Relaxed structures from a DFT study of atomic H adsorbed on Al/Co-terminated CoAl(110) precovered with 5.5 AlCl per nm²

They can include metastable forms and reference structures, such as a clean host or a free molecule. Learned potentials proposed many of the starting structures, and made any amorphous part.

A slab (Al37Cl5Co32H), relaxed in rev-vdW-DF2 with the first 32 atoms held:
75
Lattice="9.8332 0 0 -3.2777 9.2708 0 0 0 22.5" pbc="T T F"
Al 0 0 6
Co 2.458 0 6
Al 4.917 0 6
Co 7.375 0 6
Co -0.819 2.318 6
Al 1.639 2.318 6
Co 4.097 2.318 6
Al 6.555 2.318 6
Al -1.639 4.635 6
Co 0.819 4.635 6
Al 3.278 4.635 6
Co 5.736 4.635 6
Co -2.458 6.953 6
Al 0 6.953 6
Co 2.458 6.953 6
Al 4.917 6.953 6
Co 0.819 1.159 8.007
Al 3.278 1.159 8.007
Co 5.736 1.159 8.007
Al 8.194 1.159 8.007
Al 0 3.477 8.007
Co 2.458 3.477 8.007
Al 4.917 3.477 8.007
Co 7.375 3.477 8.007
Co -0.819 5.794 8.007
Al 1.639 5.794 8.007
Co 4.097 5.794 8.007
Al 6.555 5.794 8.007
Al -1.639 8.112 8.007
Co 0.819 8.112 8.007
Al 3.278 8.112 8.007
Co 5.736 8.112 8.007
Al 0 0 10.028
Co 2.436 0.019 10.021
Al 4.917 0 9.99
Al 1.639 2.321 10.021
Co 4.069 2.335 10.035
Al 6.54 2.302 10.015
Co 9.012 2.296 9.986
Al -1.639 4.635 9.973
Co 0.852 4.639 10.001
Co 5.704 4.632 10.001
Co 2.484 6.937 10.035
Co -2.456 6.974 9.985
Al 0.015 6.969 10.015
Al 4.916 6.95 10.023
Co 4.118 9.254 10.021
Al 3.278 4.636 10.064
Al -0.031 3.489 11.916
Co 7.389 3.509 11.943
Co -0.834 5.761 11.944
Al 6.587 5.781 11.915
Co 5.691 1.093 11.963
Co 0.869 8.175 11.963
Al 3.261 1.15 12.07
Co 0.772 1.17 12.082
Al 8.113 1.22 12.085
Al 4.999 3.424 12.097
Al 1.558 5.847 12.098
Al -1.558 8.049 12.082
Al 3.293 8.123 12.077
Co 5.786 8.099 12.082
Co 2.452 3.463 12.179
Co 4.107 5.806 12.178
H 4.766 0.104 12.993
Al -1.639 4.635 13.854
Al 1.387 2.42 14.008
Al 3.277 4.637 14.006
Al 5.171 6.849 14.009
Al -3.275 9.27 13.97
Cl -0.229 3.603 15.403
Cl 6.785 5.663 15.404
Cl 1.545 0.761 15.642
Cl 5.019 8.508 15.643
Cl 3.272 4.654 16.145

A slab (Al37Cl5Co32H), relaxed in rev-vdW-DF2 with the first 32 atoms held:
75
Lattice="9.8332 0 0 -3.2777 9.2708 0 0 0 22.5" pbc="T T F"
Al 0 0 6
Co 2.458 0 6
Al 4.917 0 6
Co 7.375 0 6
Co -0.819 2.318 6
Al 1.639 2.318 6
Co 4.097 2.318 6
Al 6.555 2.318 6
Al -1.639 4.635 6
Co 0.819 4.635 6
Al 3.278 4.635 6
Co 5.736 4.635 6
Co -2.458 6.953 6
Al 0 6.953 6
Co 2.458 6.953 6
Al 4.917 6.953 6
Co 0.819 1.159 8.007
Al 3.278 1.159 8.007
Co 5.736 1.159 8.007
Al 8.194 1.159 8.007
Al 0 3.477 8.007
Co 2.458 3.477 8.007
Al 4.917 3.477 8.007
Co 7.375 3.477 8.007
Co -0.819 5.794 8.007
Al 1.639 5.794 8.007
Co 4.097 5.794 8.007
Al 6.555 5.794 8.007
Al -1.639 8.112 8.007
Co 0.819 8.112 8.007
Al 3.278 8.112 8.007
Co 5.736 8.112 8.007
Al 4.917 0 9.973
Co 7.407 0.003 10.001
Co -0.791 2.301 10.035
Al 1.639 2.314 10.022
Co 4.099 2.34 9.986
Al 6.571 2.333 10.015
Al -1.639 4.635 9.99
Co 0.842 4.617 10.021
Al 3.278 4.636 10.028
Co 5.715 4.653 10.021
Al -0.015 6.937 10.015
Co 2.456 6.932 9.985
Al 4.918 6.956 10.023
Co 7.349 6.969 10.035
Co -0.851 9.267 10.001
Al 0 0 10.064
Al 3.309 1.147 11.916
Co 5.722 1.127 11.943
Co 0.834 8.145 11.944
Al 3.246 8.125 11.915
Co 7.421 3.542 11.963
Co -0.869 5.731 11.963
Al 8.113 1.211 12.097
Al 4.998 3.415 12.085
Al 0.017 3.486 12.071
Co 2.506 3.465 12.083
Co 4.048 5.808 12.082
Al 6.541 5.783 12.077
Al 1.558 5.857 12.082
Al -1.557 8.059 12.098
Co 0.827 1.172 12.18
Co 5.727 8.1 12.178
H -1.494 4.536 12.993
Al 4.918 0.001 13.853
Al 1.892 2.214 14.01
Al 3.278 4.636 13.971
Al 4.662 7.058 14.008
Al -3.276 9.268 14.006
Cl 3.51 1.028 15.404
Cl 3.053 8.247 15.403
Cl 1.74 3.872 15.644
Cl 4.818 5.405 15.644
Cl -3.266 9.255 16.146

A slab (Al37Cl5Co32H), relaxed in rev-vdW-DF2 with the first 32 atoms held:
75
Lattice="9.8332 0 0 -3.2777 9.2708 0 0 0 22.5" pbc="T T F"
Al 0 0 6
Co 2.458 0 6
Al 4.917 0 6
Co 7.375 0 6
Co -0.819 2.318 6
Al 1.639 2.318 6
Co 4.097 2.318 6
Al 6.555 2.318 6
Al -1.639 4.635 6
Co 0.819 4.635 6
Al 3.278 4.635 6
Co 5.736 4.635 6
Co -2.458 6.953 6
Al 0 6.953 6
Co 2.458 6.953 6
Al 4.917 6.953 6
Co 0.819 1.159 8.007
Al 3.278 1.159 8.007
Co 5.736 1.159 8.007
Al 8.194 1.159 8.007
Al 0 3.477 8.007
Co 2.458 3.477 8.007
Al 4.917 3.477 8.007
Co 7.375 3.477 8.007
Co -0.819 5.794 8.007
Al 1.639 5.794 8.007
Co 4.097 5.794 8.007
Al 6.555 5.794 8.007
Al -1.639 8.112 8.007
Co 0.819 8.112 8.007
Al 3.278 8.112 8.007
Co 5.736 8.112 8.007
Al 4.916 0 9.973
Co 7.407 0.003 10.001
Co -0.792 2.301 10.035
Al 1.639 2.314 10.021
Co 4.099 2.34 9.986
Al 6.571 2.333 10.015
Al -1.639 4.636 9.99
Co 0.842 4.617 10.021
Al 3.278 4.636 10.028
Co 5.715 4.653 10.021
Al -0.015 6.938 10.015
Co 2.456 6.932 9.985
Al 4.918 6.956 10.024
Co 7.349 6.97 10.035
Co -0.852 9.267 10.002
Al 0 0 10.064
Al 3.308 1.146 11.916
Co 5.721 1.126 11.943
Co 0.833 8.145 11.944
Al 3.246 8.125 11.916
Co 7.42 3.542 11.962
Co -0.869 5.732 11.963
Al 8.112 1.212 12.095
Al 4.997 3.415 12.085
Al 0.017 3.486 12.071
Co 2.505 3.465 12.082
Co 4.047 5.807 12.082
Al 6.54 5.783 12.077
Al 1.558 5.857 12.082
Al -1.558 8.06 12.1
Co 0.827 1.173 12.178
Co 5.727 8.101 12.181
H -1.491 4.534 12.993
Al 4.916 0 13.854
Al 9.827 0.007 14.006
Al 1.891 2.215 14.008
Al 3.276 4.636 13.97
Al 4.662 7.056 14.009
Cl 3.507 1.03 15.403
Cl 3.048 8.24 15.404
Cl 1.734 3.873 15.642
Cl 4.816 5.397 15.643
Cl -0.012 0.044 16.146

A slab (Al37Cl5Co32H), relaxed in rev-vdW-DF2 with the first 32 atoms held:
75
Lattice="9.8332 0 0 -3.2777 9.2708 0 0 0 22.5" pbc="T T F"
Al 0 0 6
Co 2.458 0 6
Al 4.917 0 6
Co 7.375 0 6
Co -0.819 2.318 6
Al 1.639 2.318 6
Co 4.097 2.318 6
Al 6.555 2.318 6
Al -1.639 4.635 6
Co 0.819 4.635 6
Al 3.278 4.635 6
Co 5.736 4.635 6
Co -2.458 6.953 6
Al 0 6.953 6
Co 2.458 6.953 6
Al 4.917 6.953 6
Co 0.819 1.159 8.007
Al 3.278 1.159 8.007
Co 5.736 1.159 8.007
Al 8.194 1.159 8.007
Al 0 3.477 8.007
Co 2.458 3.477 8.007
Al 4.917 3.477 8.007
Co 7.375 3.477 8.007
Co -0.819 5.794 8.007
Al 1.639 5.794 8.007
Co 4.097 5.794 8.007
Al 6.555 5.794 8.007
Al -1.639 8.112 8.007
Co 0.819 8.112 8.007
Al 3.278 8.112 8.007
Co 5.736 8.112 8.007
Co -0.82 2.332 9.988
Al 1.652 2.332 10.004
Co 4.125 2.304 10.037
Al 6.548 2.319 10.029
Al -1.63 4.629 10.022
Al 3.282 4.642 10.017
Co 5.759 4.618 10.018
Co 0.8 4.656 10.024
Al 4.907 6.945 9.986
Co 7.373 6.933 9.988
Al 0.007 6.952 10.029
Co 2.432 6.973 10.033
Co -0.795 9.27 10.003
Co 4.067 9.268 10.003
Al 6.55 9.264 9.978
Al 4.908 0.007 10.055
Co 0.799 1.118 11.94
Al 8.219 1.143 11.92
Co 2.473 3.495 11.939
Al -1.671 8.118 11.919
Co 4.129 5.843 11.962
Al 6.539 5.809 12.028
Al 3.296 8.11 12.047
Co 5.723 8.107 12
Al 3.194 1.2 12.092
Al 0.072 3.412 12.081
Al 4.881 3.534 12.115
Co 7.421 3.461 12.083
Co -0.853 5.803 12.086
Al 1.687 5.757 12.117
Co 5.732 1.187 12.184
Co 0.809 8.095 12.181
H 4.995 6.959 12.968
Al 0.052 0.077 13.868
Al 4.897 0.016 14.008
Al 6.792 2.228 14.009
Al -1.621 4.627 13.972
Al -0.238 7.045 14.01
Cl 8.419 1.018 15.404
Cl -1.884 8.234 15.401
Cl 6.668 3.881 15.65
Cl -0.095 5.404 15.656
Cl 4.901 0.005 16.148

A slab (Al37Cl5Co32), relaxed in rev-vdW-DF2 with the first 32 atoms held:
74
Lattice="9.8332 0 0 -3.2777 9.2708 0 0 0 22.5" pbc="T T F"
Al 0 0 6
Co 2.458 0 6
Al 4.917 0 6
Co 7.375 0 6
Co -0.819 2.318 6
Al 1.639 2.318 6
Co 4.097 2.318 6
Al 6.555 2.318 6
Al -1.639 4.635 6
Co 0.819 4.635 6
Al 3.278 4.635 6
Co 5.736 4.635 6
Co -2.458 6.953 6
Al 0 6.953 6
Co 2.458 6.953 6
Al 4.917 6.953 6
Co 0.819 1.159 8.007
Al 3.278 1.159 8.007
Co 5.736 1.159 8.007
Al 8.194 1.159 8.007
Al 0 3.477 8.007
Co 2.458 3.477 8.007
Al 4.917 3.477 8.007
Co 7.375 3.477 8.007
Co -0.819 5.794 8.007
Al 1.639 5.794 8.007
Co 4.097 5.794 8.007
Al 6.555 5.794 8.007
Al -1.639 8.112 8.007
Co 0.819 8.112 8.007
Al 3.278 8.112 8.007
Co 5.736 8.112 8.007
Al 0 0 10.03
Co 2.434 0.019 10.02
Al 4.917 0 10.007
Al 1.646 2.317 10.03
Co 4.069 2.337 10.033
Al 6.544 2.307 10.003
Co 9.015 2.297 9.984
Al -1.639 4.636 9.975
Co 0.852 4.635 9.999
Co 5.703 4.636 9.999
Co 2.486 6.934 10.033
Co -2.46 6.974 9.984
Al 0.012 6.964 10.003
Al 4.91 6.954 10.03
Co 4.122 9.252 10.02
Al 3.278 4.636 10.065
Co 5.727 1.148 11.931
Al -0.029 3.488 11.915
Co 7.387 3.506 11.941
Co -0.831 5.765 11.941
Al 6.585 5.783 11.916
Co 0.829 8.123 11.931
Al 3.31 1.117 12.112
Co 0.779 1.168 12.084
Al 8.127 1.221 12.085
Al 4.994 3.438 12.097
Al 1.56 5.832 12.098
Al -1.571 8.05 12.085
Co 5.777 8.102 12.085
Al 3.245 8.154 12.112
Co 2.456 3.457 12.18
Co 4.1 5.814 12.181
Al -1.639 4.636 13.849
Al 0.001 0 13.975
Al 1.394 2.416 14.01
Al 3.278 4.636 14.007
Al 5.162 6.856 14.011
Cl -0.231 3.608 15.397
Cl 6.786 5.661 15.398
Cl 1.536 0.766 15.65
Cl 5.022 8.506 15.652
Cl 3.271 4.637 16.146
